Formula & Symmetry & Case & Functional & Result \\
\hline
Ba3 Hf1 O8 Sc2 & No. 123 & interstitial He atom & DFT-r2SCAN & E_b of one added He atom -0.40 eV; lattice volume expansion due to a single helium interstitial 2.3 Å³; change in total magnetization of the cell upon insertion of one He atom 0.00 μ_B \\
Mg8Rh4BeB23 & Pm & (014) surface & DFT-r2SCAN & E_surf 1.87 J m⁻² \\
Al1 K1 P2 & No. 19 & - & DFT-HSE06 & calculated electronic band gap 2.31 eV \\
Al3SbTe3 & P-3m1 & - & DFT-HSE06 & calculated electronic band gap 1.81 eV \\
As2 Ni4 Zr1(201) surface & No. 136 & - & DFT-r2SCAN & electron work function 4.46 eV \\
CuAlP2Se6 & R3 & - & the RPA on parting layers (on PBEsol's orbitals, with r²SCAN+D4's spacing and relaxation) & exfoliation energy per unit area at the RPA level 15.8 meV/Å² \\
zirconium tungstate (ZrW2O8) & No. 2 & (001)-oriented surface & band alignment in G0W0 (on r²SCAN's bands) & G₀W₀ ionisation potential (IP) 9.79 eV; one-shot GW electron affinity at the most stable facet 7.11 eV \\
Ag3 O6 Zr2 & No. 193 & - & DFT-r2SCAN & total magnetic moment per atom 0.00 μB/atom \\
LiBi2Te4 & R-3m & (10-14) surface & r²SCAN+rVV10 & E_surf 0.30 J m⁻² \\
Co3 Si4 V1 & No. 146 & - & DFT-r2SCAN & K_0 196 GPa \\
ZrSn2Se4 & Pnma & - & rev-vdW-DF2 & volume 26.8 Å³ per atom \\
LiMnN & P4/mmm & - & DFT-r2SCAN & ρ 3.78 g cm⁻³; ΔE vs. competing phases 238 meV atom⁻¹; cohesion energy 3.56 eV atom⁻¹; N(E_F) 0.27 per eV per atom \\